Computed values

[GLLB-SC] wurtzite aluminum nitride (P6_3mc, #186), applied [0001]–[11-20] shear of +1.2%: electron effective mass = 0.32 m_e
[PBEsol] monoclinic Ge2N4Si (P2_1/m, #11), +3% biaxial strain parallel to (010): electron effective mass = 0.31 m_e
[rev-vdW-DF2] W3MoSe5Te3 (P3m1), +1.5% shear strain between [11-20] and [0001]: electron effective mass = 0.48 m_e
[PBEsol] MgZn2S2Se (P3m1): electron effective mass = 0.16 m_e
[PBEsol] monoclinic GaIMgSe2 (P2/m, #10): electron effective mass = 0.14 m_e
[PBEsol] monoclinic GeN4Si2 (P2_1/m, #11), -1.5% biaxial strain parallel to (001): electron effective mass = 0.44 m_e
[r2SCAN] monoclinic As2Ga4PSb (Pm, #6): electron effective mass = 0.04 m_e
[r2SCAN] monoclinic hafnium titanate (C2/m, #12): electron effective mass = 2.24 m_e